First-principles data

When GaMg3 (I4/mmm) is calculated with r2SCAN, the theoretical bandgap energy is 0.00 eV.
When Sc2SiGeSe6 (R3) (-3% biaxial strain in the (0001) plane) is calculated with rVV10 (remark: without LO-TO splitting), the highest phonon wavenumber at q = 0 (without LO–TO splitting) is 435 cm^-1.
When InAgSe2 (R3m) is calculated with PET-OMat-S (machine-learned potential), the ΔHf is -0.36 eV atom⁻¹. As measured, InAgSe2 (I-42d) has a formation enthalpy of -241.8 kJ/mol.
When Al6Ni4NbTa (I4/mmm) is calculated with optPBE-vdW, the average DOS within approximately ±0.4 eV of the Fermi level is 0.436 states/eV per atom.